Q: What does PBE+D3(BJ) give for rh-In2O3 ((11-20)-plane biaxial strain: +2%, cell clamped out of plane)?
A: The computed energy band gap is 0.6 eV.
In the lab, unstrained In2O3 (corundum type, R-3c) shows a band gap of 3.0 eV (approximate).

Task: estimate the rigid-ion Morse (force field) result for SnGe2SiO8 (Pmmm).
Answer: bulk modulus 270 GPa

Q: What does PET-OMat-S (machine-learned potential) give for PbCdTe2 (P3m1, #156)?
A: The V/N is 42 Å^3/atom.

Q: What does GGA-PBEsol give for AgCu (P3m1, #156) ((11-20) plane strained biaxially by -2.25%) (remark: doubtful)?
A: The E(ε) − E(0) is 7.548 meV/atom.